Relaxed structures from a DFT study of a Si vacancy near the interface of SiO2 on relaxed Si0.25Ge0.75(001)

They can include metastable forms and reference structures, such as a clean host or a free molecule. Learned potentials proposed many of the starting structures, and made any amorphous part.

A periodic cell (Ge70H4O72Si65, charge -1, net moment 1 μB), relaxed in r2SCAN:
211
Lattice="11.2212 0 0 0 11.2212 0 0.0683 0.5976 30.4881" pbc="T T T"
O 10.482 5.609 0.102
O 11.055 0.351 0.339
O 3.491 11.148 0.429
Ge 6.593 1.203 0.523
Ge 1.596 7.452 0.5
O 5.3 9.329 0.476
Si 4.723 4.844 0.702
Si 6.611 6.406 0.71
Si 0.892 1.515 0.806
Si 10.008 10.4 0.823
Si 9.562 4.528 0.9
Si 5.809 8.39 1.726
Si 2.68 0.405 1.813
Ge 5.582 2.975 1.935
Ge 2.83 5.83 1.868
Ge 8.258 0.197 2.04
Ge 0.013 8.675 1.968
Ge 10.963 3.06 2.102
Ge 8.228 5.785 2.323
Ge 4.078 1.644 3.323
Ge 1.348 4.443 3.326
Ge 4.217 7.29 3.275
Ge 1.489 10.068 3.312
Ge 9.764 7.317 3.439
Ge 6.96 9.831 3.352
Ge 9.6 1.632 3.511
Ge 6.916 4.24 3.591
Ge 5.504 0.137 4.685
Ge 11.135 0.163 4.733
Si 2.702 3.035 4.741
Si 2.823 8.647 4.721
Ge 5.484 5.797 4.803
Ge 11.144 5.819 4.786
Si 8.387 8.635 4.886
Si 8.327 2.982 4.987
Ge 1.281 1.633 6.11
Si 4.052 4.414 6.126
Ge 1.37 7.27 6.113
Si 4.135 10.006 6.112
Ge 6.916 1.519 6.212
Si 9.754 4.404 6.215
Ge 6.976 7.167 6.234
Si 9.752 10.047 6.217
Ge 2.655 11.348 7.45
Ge 5.405 2.972 7.486
Ge 2.732 5.834 7.539
Ge 5.58 8.721 7.542
Ge 11.086 2.984 7.587
Ge 11.134 8.617 7.576
Ge 8.459 0.292 7.676
Ge 8.363 5.698 7.705
Ge 3.965 1.559 8.861
Ge 1.278 4.439 8.913
Ge 4.096 7.358 8.896
Ge 1.296 10.033 9.023
Ge 6.987 10.113 9.022
Ge 6.772 4.267 9.064
Ge 9.729 7.241 9.063
Ge 9.605 1.913 9.256
Si 2.659 3.029 10.235
Ge 5.517 0.383 10.347
Ge 5.461 5.922 10.28
Ge 11.107 0.289 10.416
Ge 11.145 5.764 10.433
Si 2.791 8.686 10.395
Si 8.342 8.691 10.43
Ge 6.153 2.742 11.103
Si 4.198 4.281 11.462
Si 9.802 4.157 11.637
Ge 1.459 7.158 11.741
Si 4.269 10.03 11.712
Ge 1.461 1.621 11.785
Ge 7.008 7.161 11.751
Si 9.683 10.117 11.792
Ge 8.482 5.629 13.036
Ge 2.928 5.611 13.133
Ge 11.155 8.593 13.08
Ge 2.961 11.408 13.126
Ge 0.053 3.032 13.206
Ge 5.63 8.603 13.167
Ge 8.396 0.309 13.427
Ge 6.668 2.272 13.386
Ge 1.466 9.941 14.393
Ge 4.582 1.492 14.512
Ge 9.892 7.006 14.507
Ge 4.227 7.119 14.566
Ge 10 1.609 14.736
Ge 1.565 4.282 14.707
Ge 7.232 4.341 14.707
Ge 7.152 9.837 14.663
Si 8.608 8.432 15.941
Si 2.746 8.53 15.863
Si 3.087 2.808 15.958
Ge 0.215 11.314 15.975
Si 8.635 3.025 16.116
Ge 0.127 5.767 16.122
Ge 5.676 5.832 16.067
Ge 5.83 11.249 16.095
Si 2.188 0.808 17.104
Si 10.405 9.475 17.09
Ge 3.835 10.265 17.066
Si 0.923 7.806 17.225
Si 7.309 1.518 17.34
Si 4.367 4.264 17.352
Si 7.156 7.299 17.424
Ge 10.083 4.186 17.607
H 11.124 3.187 18.128
O 8.5 0.86 18.299
O 3.357 5.058 18.441
O 7.806 6.183 18.414
Si 5.662 2.67 18.544
O 6.563 8.455 18.461
H 3.946 9.872 18.537
O 9.989 9.892 18.641
O 1.986 0.809 18.767
O 1.119 7.721 18.888
O 4.48 1.637 19.049
Si 8.988 5.498 19.279
Si 9.095 11.029 19.363
Si 3.013 1.612 19.721
Si 2.452 4.637 19.719
O 0.969 5.258 19.664
O 2.326 3.056 19.824
O 10.017 6.663 19.782
O 6.393 3.206 19.894
Si 6.731 9.103 19.936
Si 0.403 6.747 19.963
O 7.8 10.308 20.027
O 10.045 0.585 20.45
O 5.295 9.669 20.474
O 8.269 4.87 20.609
Si 6.805 4.288 20.999
O 5.661 5.433 21.029
O 7.203 7.967 21.014
O 3.072 5.123 21.12
O 3.221 1.04 21.205
O 4.04 7.51 21.291
O 0.726 7.206 21.478
Si 4.297 5.968 21.695
Si 4.493 8.999 21.721
Si 10.608 11.459 21.933
O 3.199 9.844 22.169
O 10.072 9.956 22.168
O 0.995 11.425 22.194
O 6.865 3.515 22.408
Si 2.606 11.346 22.37
Si 6.98 7.978 22.618
O 5.603 8.812 22.918
O 9.957 1.258 23.003
Si 0.56 6.944 23.058
O 6.883 6.473 23.187
O 4.26 5.784 23.305
O 11.059 5.534 23.378
O 8.21 8.621 23.395
Si 9.707 9.153 23.506
O 10.838 8.049 23.747
O 3.134 0.633 23.815
O 1.995 7.014 23.775
Si 6.599 3.061 23.927
O 5.22 2.245 24.093
O 7.756 2.01 24.336
Si 9.369 1.982 24.321
O 9.874 3.494 24.311
Si 3.252 6.295 24.467
Si 10.163 5.029 24.628
Si 7.197 5.933 24.686
O 6.614 4.421 24.833
O 8.802 5.879 24.822
O 9.668 10.112 24.769
Si 4.095 1.39 24.879
O 2.794 5.022 25.335
O 3.981 7.385 25.406
O 9.861 1.264 25.689
O 3.17 2.442 25.676
O 6.56 6.996 25.747
O 10.976 5.163 26.01
Si 10.235 10.944 25.991
O 4.759 11.595 25.967
O 0.624 10.782 26.112
Si 3.194 3.879 26.394
Si 5.203 7.6 26.443
O 5.216 9.167 26.875
O 4.631 4.187 27.057
Si 4.499 10.592 27.23
O 9.568 10.349 27.34
O 2.891 10.432 27.379
Si 1.413 11.037 27.51
O 2.152 3.858 27.604
Si 10.697 5.093 27.594
O 1.317 1.393 27.806
O 4.972 6.715 27.778
O 9.187 5.595 27.93
O 10.904 3.564 28.134
Si 5.2 5.164 28.208
O 6.763 4.769 28.322
O 0.537 6.104 28.296
Si 1.144 2.884 28.384
Si 10.266 9.784 28.689
O 0.609 10.253 28.677
O 5.01 11.183 28.664
O 10.3 8.182 28.833
Si 8.026 5.456 29.052
Si 0.12 7.11 29.507
O 4.463 4.968 29.631
O 7.476 6.856 29.712
H 7.351 2.337 29.762
O 1.509 2.867 29.947
O 9.439 10.411 29.919
O 8.612 4.503 30.24
Si 5.032 11.371 30.305
H 2.664 9.074 30.451

A periodic cell (Ge70H4O72Si65), relaxed in r2SCAN:
211
Lattice="11.2212 0 0 0 11.2212 0 0.0683 0.5976 30.4881" pbc="T T T"
O 10.587 5.566 0.129
O 11.135 0.333 0.373
Ge 6.666 1.177 0.529
Ge 1.67 7.435 0.512
O 5.369 9.31 0.489
O 3.569 11.132 0.46
Si 4.796 4.829 0.727
Si 6.682 6.392 0.746
Si 0.967 1.505 0.825
Si 10.079 10.388 0.839
Si 9.636 4.512 0.92
Si 5.882 8.38 1.743
Si 2.759 0.394 1.837
Ge 2.906 5.82 1.893
Ge 5.666 2.947 1.953
Ge 0.093 8.661 1.985
Ge 8.339 0.19 2.061
Ge 11.042 3.044 2.134
Ge 8.314 5.779 2.354
Ge 4.295 7.27 3.307
Ge 1.57 10.047 3.34
Ge 4.166 1.615 3.36
Ge 1.446 4.421 3.355
Ge 7.044 9.82 3.362
Ge 9.697 1.606 3.544
Ge 9.858 7.31 3.468
Ge 7.021 4.202 3.605
Ge 5.589 0.094 4.719
Ge 0.015 0.149 4.785
Si 2.804 3.012 4.789
Ge 5.572 5.747 4.811
Ge 0.021 5.799 4.806
Si 2.909 8.633 4.762
Si 8.474 8.647 4.907
Si 8.428 2.948 5.024
Ge 1.461 7.247 6.14
Ge 6.999 1.487 6.233
Ge 1.397 1.604 6.182
Si 4.166 4.38 6.182
Si 9.859 4.385 6.236
Ge 7.053 7.15 6.196
Si 4.225 9.977 6.171
Si 9.836 10.058 6.269
Ge 2.825 0.156 7.554
Ge 5.548 2.93 7.57
Ge 2.83 5.793 7.569
Ge 5.65 8.614 7.565
Ge 11.224 8.604 7.587
Ge 11.214 3.005 7.657
Ge 8.452 5.705 7.664
Ge 8.484 0.271 7.755
Ge 4.184 1.542 9.033
Ge 7.004 4.232 9.046
Ge 1.464 4.387 9.007
Ge 4.228 7.211 8.967
Ge 9.836 7.181 9.032
Ge 1.423 9.996 9.001
Ge 7.05 9.983 9.027
Ge 9.742 1.881 9.321
Si 2.844 2.991 10.399
Ge 0.023 5.737 10.422
Ge 5.607 5.733 10.416
Si 2.847 8.595 10.418
Si 8.436 8.59 10.39
Ge 11.228 0.206 10.462
Ge 5.63 11.376 10.451
Ge 7.184 1.772 11.457
Si 9.87 4.139 11.534
Si 9.8 9.973 11.737
Ge 1.502 1.595 11.828
Si 4.199 4.354 11.786
Ge 1.46 7.168 11.764
Ge 7.064 7.151 11.763
Si 4.243 9.935 11.759
Ge 8.479 5.582 13.002
Ge 5.708 3.003 13.072
Ge 11.172 8.541 13.083
Ge 8.446 11.457 13.059
Ge 0.034 3.018 13.179
Ge 2.825 5.72 13.209
Ge 5.61 8.55 13.178
Ge 2.936 11.357 13.166
Ge 1.392 9.943 14.414
Ge 4.38 1.594 14.547
Ge 9.831 7.021 14.48
Ge 7.103 9.957 14.506
Ge 9.84 1.602 14.573
Ge 7.021 4.426 14.607
Ge 4.16 7.175 14.629
Ge 1.456 4.34 14.718
Si 8.516 8.515 15.846
Si 8.438 3.007 15.947
Si 2.674 8.581 15.906
Ge 0.076 11.348 15.922
Si 2.908 2.864 16.013
Ge 5.78 11.353 15.98
Ge 11.238 5.808 16.11
Ge 5.605 5.892 16.099
Ge 3.779 10.364 17.004
Si 2.047 0.856 17.094
Si 10.309 9.498 17.063
Si 0.836 7.829 17.235
Si 7.236 1.545 17.318
Si 4.294 4.284 17.354
Si 7.079 7.393 17.385
Ge 9.905 4.192 17.459
H 10.928 3.152 17.944
O 8.442 0.906 18.27
O 7.779 6.296 18.354
O 6.506 8.547 18.426
Si 5.563 2.651 18.525
O 3.341 5.089 18.475
H 3.978 10.012 18.475
O 9.869 9.91 18.604
O 1.875 0.795 18.758
O 4.387 1.577 18.946
O 1.019 7.707 18.888
Si 8.893 5.493 19.201
Si 9.017 11.068 19.35
O 0.924 5.216 19.614
Si 2.949 1.577 19.689
Si 2.416 4.625 19.726
O 2.314 3.042 19.799
O 9.962 6.583 19.773
O 6.203 3.166 19.924
Si 6.661 9.152 19.925
Si 0.342 6.69 19.953
O 7.711 10.375 20.022
O 9.989 0.589 20.439
O 8.149 4.821 20.485
O 5.214 9.68 20.465
Si 6.707 4.268 20.973
O 5.594 5.441 21.027
O 7.153 8.002 20.978
O 3.001 5.109 21.142
O 3.197 1.005 21.166
O 3.956 7.51 21.252
O 0.692 7.126 21.466
Si 4.228 5.978 21.689
Si 4.42 8.99 21.709
Si 10.57 11.461 21.923
O 3.135 9.837 22.179
O 10.08 9.943 22.155
O 0.959 11.468 22.174
O 6.848 3.516 22.385
Si 2.568 11.353 22.36
Si 6.941 7.993 22.588
O 5.536 8.776 22.894
O 9.9 1.234 23.005
Si 0.518 6.882 23.05
O 6.913 6.481 23.149
O 4.229 5.83 23.301
O 11.05 5.458 23.382
O 8.142 8.702 23.356
Si 9.674 9.132 23.478
O 10.737 7.961 23.689
O 3.107 0.65 23.799
O 1.938 6.997 23.799
Si 6.57 3.065 23.905
O 5.192 2.246 24.064
Si 9.331 1.949 24.338
O 7.72 2.017 24.336
O 9.875 3.446 24.373
Si 3.222 6.305 24.479
Si 10.153 4.99 24.645
Si 7.187 5.932 24.653
O 6.572 4.432 24.798
O 8.788 5.839 24.826
O 9.707 10.043 24.776
Si 4.083 1.387 24.867
O 2.815 5.013 25.346
O 3.946 7.391 25.428
O 9.799 1.201 25.697
O 3.185 2.436 25.699
O 6.542 7.001 25.703
O 4.761 11.587 25.949
O 10.981 5.16 26.018
Si 10.234 10.898 25.998
O 0.627 10.794 26.126
Si 3.224 3.877 26.408
Si 5.2 7.598 26.431
O 5.224 9.164 26.869
O 4.662 4.182 27.079
Si 4.515 10.591 27.221
O 9.588 10.289 27.355
O 2.908 10.445 27.388
Si 1.427 11.042 27.517
O 2.188 3.859 27.625
Si 10.735 5.098 27.605
O 1.329 1.393 27.835
O 5.012 6.713 27.776
O 9.232 5.604 27.963
O 10.944 3.578 28.169
Si 5.242 5.167 28.217
O 6.806 4.77 28.349
O 0.584 6.116 28.289
Si 1.18 2.886 28.404
Si 10.299 9.764 28.708
O 0.638 10.239 28.685
O 5.042 11.167 28.665
O 10.337 8.167 28.905
Si 8.072 5.45 29.077
Si 0.182 7.094 29.524
O 4.521 4.983 29.656
O 7.531 6.85 29.749
H 7.433 2.328 29.78
O 9.491 10.415 29.942
O 1.563 2.864 29.968
O 8.665 4.502 30.273
Si 5.094 11.346 30.303
H 2.743 9.058 30.477

A periodic cell (Ge70H4O72Si65), relaxed in r2SCAN:
211
Lattice="11.2212 0 0 0 11.2212 0 0.0683 0.5976 30.4881" pbc="T T T"
O 10.494 5.633 0.116
O 11.055 0.375 0.355
O 3.492 11.171 0.444
Ge 6.587 1.228 0.523
Ge 1.591 7.479 0.495
O 5.302 9.359 0.494
Si 4.721 4.87 0.705
Si 6.611 6.433 0.716
Si 0.893 1.543 0.807
Si 10.004 10.425 0.824
Si 9.563 4.563 0.911
Si 5.808 8.415 1.735
Si 2.682 0.437 1.82
Ge 5.587 3.004 1.939
Ge 2.825 5.86 1.865
Ge 8.253 0.222 2.039
Ge 0.012 8.703 1.97
Ge 10.96 3.085 2.105
Ge 8.232 5.829 2.337
Ge 4.084 1.676 3.332
Ge 1.344 4.472 3.322
Ge 4.21 7.316 3.276
Ge 1.485 10.096 3.317
Ge 6.96 9.862 3.361
Ge 9.593 1.658 3.509
Ge 9.763 7.369 3.46
Ge 6.923 4.271 3.592
Ge 5.505 0.163 4.695
Ge 11.123 0.193 4.737
Si 2.7 3.071 4.74
Si 2.821 8.675 4.723
Ge 5.486 5.827 4.797
Ge 11.142 5.851 4.784
Si 8.383 8.693 4.92
Si 8.328 3.007 4.99
Ge 1.285 1.647 6.104
Si 4.052 4.447 6.117
Ge 1.363 7.302 6.109
Si 4.135 10.03 6.115
Ge 6.91 1.562 6.224
Si 9.746 4.439 6.211
Ge 6.973 7.197 6.234
Si 9.755 10.118 6.267
Ge 5.385 2.999 7.483
Ge 2.748 5.879 7.522
Ge 5.586 8.755 7.543
Ge 2.651 11.364 7.452
Ge 11.131 3.062 7.571
Ge 11.126 8.638 7.582
Ge 8.351 5.718 7.703
Ge 8.425 0.37 7.751
Ge 3.965 1.567 8.858
Ge 1.331 4.475 8.911
Ge 4.107 7.382 8.889
Ge 1.309 10.029 9.017
Ge 6.764 4.273 9.054
Ge 9.723 7.249 9.057
Ge 6.982 10.131 9.056
Ge 9.787 1.935 9.296
Si 2.667 3.024 10.241
Ge 5.452 5.925 10.265
Ge 5.493 0.388 10.362
Ge 11.156 5.769 10.407
Si 2.79 8.677 10.4
Si 8.342 8.687 10.436
Ge 11.158 0.251 10.481
Ge 6.154 2.737 11.112
Si 4.206 4.282 11.456
Si 9.864 4.083 11.557
Ge 7.01 7.135 11.734
Si 4.274 10.004 11.721
Ge 1.513 1.595 11.811
Ge 1.465 7.142 11.752
Si 9.678 10.095 11.813
Ge 8.458 5.538 12.972
Ge 2.933 5.591 13.134
Ge 11.153 8.562 13.086
Ge 0.063 2.976 13.203
Ge 5.637 8.571 13.167
Ge 2.982 11.366 13.155
Ge 8.39 0.279 13.44
Ge 6.663 2.232 13.39
Ge 1.465 9.907 14.403
Ge 4.584 1.457 14.529
Ge 9.893 6.93 14.464
Ge 4.231 7.094 14.568
Ge 9.995 1.577 14.741
Ge 1.564 4.261 14.695
Ge 7.229 4.298 14.701
Ge 7.149 9.8 14.667
Si 8.609 8.367 15.907
Si 2.752 8.501 15.868
Si 3.074 2.777 15.953
Ge 0.212 11.282 15.976
Si 8.64 3.002 16.117
Ge 0.121 5.73 16.113
Ge 5.678 5.799 16.06
Ge 5.837 11.215 16.111
Si 2.182 0.778 17.108
Si 10.398 9.433 17.071
Ge 3.833 10.238 17.073
Si 0.923 7.775 17.215
Si 7.313 1.497 17.345
Si 4.357 4.238 17.344
Si 7.159 7.266 17.419
Ge 10.089 4.154 17.611
H 11.136 3.153 18.113
O 8.514 0.842 18.286
O 3.354 5.05 18.418
O 7.809 6.141 18.394
O 6.58 8.43 18.449
Si 5.654 2.643 18.545
H 3.945 9.842 18.542
O 9.961 9.851 18.611
O 1.982 0.783 18.766
O 1.109 7.693 18.873
O 4.476 1.6 19.03
Si 8.987 5.47 19.277
Si 9.097 11.002 19.353
O 0.969 5.237 19.65
Si 3.012 1.593 19.717
Si 2.456 4.624 19.705
O 2.336 3.042 19.787
O 10.014 6.638 19.77
O 6.368 3.197 19.892
Si 6.733 9.082 19.929
Si 0.399 6.723 19.96
O 7.793 10.295 20.01
O 10.059 0.552 20.428
O 5.291 9.645 20.452
O 8.263 4.84 20.598
Si 6.792 4.276 20.998
O 5.662 5.434 21.018
O 7.209 7.952 21.008
O 3.079 5.105 21.102
O 3.217 1.04 21.206
O 4.026 7.501 21.278
O 0.723 7.186 21.47
Si 4.294 5.962 21.686
Si 4.488 8.989 21.709
Si 10.608 11.448 21.926
O 3.201 9.842 22.157
O 10.066 9.949 22.166
O 0.993 11.416 22.19
O 6.849 3.508 22.405
Si 2.605 11.341 22.371
Si 6.98 7.969 22.615
O 5.6 8.802 22.901
O 9.948 1.257 22.981
Si 0.559 6.936 23.056
O 6.883 6.466 23.186
O 4.257 5.779 23.295
O 11.06 5.527 23.382
O 8.205 8.62 23.393
Si 9.704 9.146 23.506
O 10.834 8.041 23.737
O 3.13 0.628 23.816
O 1.995 7.012 23.768
Si 6.593 3.057 23.928
O 5.213 2.242 24.096
O 7.753 2.006 24.327
Si 9.366 1.979 24.305
O 9.869 3.492 24.3
Si 3.255 6.297 24.46
Si 10.159 5.024 24.628
Si 7.194 5.93 24.687
O 6.611 4.417 24.833
O 8.8 5.875 24.825
O 9.674 10.102 24.772
Si 4.088 1.389 24.882
O 2.804 5.027 25.336
O 3.984 7.392 25.394
O 9.865 1.264 25.671
O 3.164 2.442 25.681
O 6.558 6.994 25.748
O 10.967 5.155 26.015
Si 10.235 10.947 25.988
O 4.752 11.596 25.973
O 0.623 10.786 26.122
Si 3.193 3.881 26.396
Si 5.2 7.604 26.439
O 5.21 9.169 26.882
O 4.627 4.181 27.073
Si 4.494 10.594 27.234
O 9.563 10.367 27.343
O 2.887 10.44 27.398
Si 1.409 11.047 27.52
O 2.143 3.87 27.6
Si 10.691 5.104 27.599
O 1.31 1.403 27.82
O 4.962 6.719 27.774
O 9.184 5.609 27.945
O 10.899 3.58 28.155
Si 5.192 5.173 28.211
O 6.757 4.784 28.342
O 0.529 6.124 28.296
Si 1.14 2.897 28.386
Si 10.257 9.804 28.691
O 0.601 10.267 28.69
O 5.007 11.19 28.672
O 10.286 8.202 28.846
Si 8.02 5.478 29.061
Si 0.113 7.131 29.502
O 4.458 4.99 29.641
O 7.472 6.881 29.722
H 7.356 2.371 29.773
O 9.434 10.435 29.925
O 1.514 2.887 29.951
O 8.603 4.537 30.265
Si 5.027 11.392 30.305
H 2.663 9.107 30.467

A periodic cell (Ge70H4O72Si65, charge +1, net moment 1 μB), relaxed in r2SCAN:
211
Lattice="11.2212 0 0 0 11.2212 0 0.0683 0.5976 30.4881" pbc="T T T"
O 10.563 5.575 0.134
O 11.118 0.313 0.368
Ge 6.651 1.161 0.518
Ge 1.658 7.423 0.492
O 5.357 9.292 0.474
O 3.56 11.113 0.455
Si 4.781 4.812 0.712
Si 6.671 6.37 0.728
Si 0.953 1.486 0.807
Si 10.064 10.366 0.826
Si 9.626 4.494 0.901
Si 5.871 8.359 1.721
Si 2.741 0.374 1.822
Ge 5.644 2.928 1.942
Ge 2.891 5.806 1.875
Ge 8.326 0.176 2.043
Ge 0.081 8.639 1.969
Ge 11.036 3.029 2.116
Ge 8.293 5.742 2.338
Ge 4.14 1.597 3.345
Ge 1.44 4.402 3.338
Ge 4.281 7.253 3.29
Ge 7.032 9.802 3.335
Ge 1.559 10.023 3.322
Ge 9.846 7.268 3.433
Ge 9.688 1.592 3.523
Ge 6.995 4.178 3.595
Ge 5.564 11.291 4.685
Ge 11.229 0.13 4.76
Si 2.788 2.995 4.784
Ge 5.549 5.728 4.797
Ge 0.015 5.776 4.788
Si 2.895 8.612 4.75
Si 8.46 8.601 4.854
Si 8.415 2.928 5.004
Ge 1.456 7.215 6.128
Ge 6.971 1.463 6.185
Ge 1.378 1.582 6.176
Si 4.151 4.361 6.178
Si 9.843 4.368 6.214
Ge 7.033 7.138 6.165
Si 4.21 9.963 6.154
Si 9.843 9.982 6.195
Ge 2.825 0.149 7.548
Ge 5.618 8.58 7.544
Ge 5.561 2.923 7.555
Ge 8.456 5.723 7.627
Ge 2.799 5.756 7.575
Ge 11.23 8.584 7.573
Ge 8.429 11.353 7.62
Ge 11.167 2.977 7.654
Ge 4.184 1.554 9.017
Ge 1.423 4.349 9.02
Ge 7.02 4.265 8.996
Ge 4.209 7.185 8.958
Ge 9.825 7.184 9.023
Ge 7.03 9.932 9.002
Ge 1.43 9.977 8.987
Ge 9.682 1.625 9.124
Si 2.844 2.989 10.401
Ge 5.625 5.733 10.404
Ge 11.234 5.751 10.417
Si 2.862 8.598 10.416
Si 8.434 8.588 10.395
Ge 5.655 11.389 10.402
Ge 11.217 11.403 10.445
Ge 7.215 1.696 11.557
Si 9.818 9.95 11.746
Ge 1.473 1.611 11.808
Si 4.213 4.359 11.772
Si 9.888 4.352 11.796
Ge 1.476 7.166 11.768
Ge 7.045 7.178 11.773
Si 4.258 9.969 11.754
Ge 5.745 3.058 13.079
Ge 8.443 5.715 13.134
Ge 11.2 8.542 13.097
Ge 2.929 11.386 13.147
Ge 8.507 11.431 13.11
Ge 0.05 3.018 13.23
Ge 2.844 5.721 13.213
Ge 5.603 8.578 13.183
Ge 1.411 9.961 14.418
Ge 4.407 1.6 14.527
Ge 7.105 9.961 14.526
Ge 9.856 1.613 14.622
Ge 9.861 7.089 14.556
Ge 4.163 7.192 14.637
Ge 1.482 4.357 14.743
Ge 7.024 4.457 14.667
Si 2.686 8.601 15.914
Si 8.532 8.564 15.897
Ge 0.105 11.359 15.939
Si 2.951 2.881 16.009
Si 8.452 3.029 15.982
Ge 5.794 11.376 15.979
Ge 0.039 5.819 16.146
Ge 5.596 5.923 16.129
Ge 3.803 10.381 17.006
Si 2.079 0.873 17.092
Si 10.33 9.527 17.103
Si 7.241 1.56 17.335
Si 0.855 7.848 17.259
Si 4.304 4.307 17.382
Si 7.084 7.415 17.406
Ge 9.922 4.208 17.497
H 10.943 3.16 17.965
O 8.446 0.904 18.268
O 7.788 6.303 18.35
O 6.507 8.562 18.441
Si 5.578 2.672 18.549
O 3.318 5.088 18.482
H 4.019 10.041 18.476
O 9.903 9.942 18.64
O 1.891 0.817 18.747
O 1.047 7.724 18.904
O 4.388 1.616 18.963
Si 8.901 5.524 19.224
Si 9.023 11.088 19.375
O 0.913 5.237 19.632
Si 2.947 1.595 19.704
Si 2.4 4.635 19.746
O 2.292 3.051 19.819
O 9.968 6.629 19.764
O 6.256 3.171 19.93
Si 6.663 9.165 19.945
Si 0.349 6.72 19.971
O 7.715 10.387 20.028
O 9.983 0.625 20.456
O 8.16 4.86 20.509
O 5.215 9.691 20.477
Si 6.724 4.279 20.995
O 5.589 5.43 21.027
O 7.155 8.007 20.985
O 3.195 1.001 21.166
O 2.997 5.122 21.152
O 3.972 7.512 21.261
O 0.689 7.164 21.478
Si 4.232 5.98 21.702
Si 4.425 8.994 21.723
Si 10.569 11.478 21.936
O 3.134 9.835 22.184
O 10.059 9.964 22.154
O 0.959 11.464 22.172
O 6.863 3.522 22.4
Si 2.567 11.35 22.364
Si 6.944 7.99 22.598
O 5.546 8.786 22.904
O 9.917 1.254 23.021
Si 0.522 6.917 23.065
O 6.899 6.476 23.151
O 4.233 5.825 23.311
O 11.037 5.499 23.379
O 8.158 8.674 23.364
Si 9.674 9.153 23.486
O 10.771 8.016 23.714
O 3.109 0.652 23.797
O 1.95 7.008 23.797
Si 6.579 3.065 23.92
O 5.197 2.249 24.068
Si 9.338 1.967 24.35
O 7.727 2.015 24.35
O 9.863 3.471 24.361
Si 3.221 6.303 24.486
Si 10.149 5.012 24.641
Si 7.186 5.935 24.659
O 6.583 4.432 24.811
O 8.788 5.863 24.829
O 9.669 10.087 24.769
Si 4.085 1.388 24.866
O 2.796 5.011 25.342
O 3.945 7.383 25.441
O 9.821 1.231 25.712
O 3.179 2.433 25.693
O 6.541 7.002 25.709
O 4.758 11.584 25.946
O 10.985 5.166 26.011
Si 10.226 10.916 25.995
O 0.619 10.777 26.117
Si 3.213 3.874 26.4
Si 5.2 7.596 26.438
O 5.225 9.161 26.873
O 4.653 4.186 27.064
Si 4.508 10.585 27.211
O 9.578 10.3 27.349
O 2.903 10.43 27.381
Si 1.422 11.026 27.506
O 2.184 3.849 27.623
Si 10.731 5.083 27.594
O 1.326 1.378 27.823
O 5.016 6.711 27.787
O 9.226 5.59 27.95
O 10.935 3.56 28.152
Si 5.234 5.159 28.207
O 6.796 4.75 28.343
O 0.577 6.091 28.298
Si 1.173 2.871 28.388
Si 10.291 9.755 28.692
O 0.631 10.229 28.679
O 5.032 11.165 28.658
O 10.329 8.156 28.881
Si 8.066 5.43 29.06
Si 0.164 7.083 29.512
O 4.51 4.963 29.646
O 7.528 6.828 29.741
H 7.418 2.328 29.779
O 9.478 10.388 29.936
O 1.549 2.846 29.956
O 8.664 4.479 30.253
Si 5.082 11.331 30.29
H 2.738 9.047 30.475
